- Y2OTe2 (P-6m2), +1% uniaxial strain along [0001]: AM05 mean atomic volume 27.1 Å³/atom
- orthorhombic Sn3Sb (Pmmm): LDA mean atomic volume 27.3 Å³/atom